According to r2SCAN, Rh$_2$SiSb [#11] has an absorption of a small sphere in water (400 to 700 nm) of 12 μm²/μm³ and an absorption of a small sphere in water (700 to 1350 nm) of 4.1 μm²/μm³.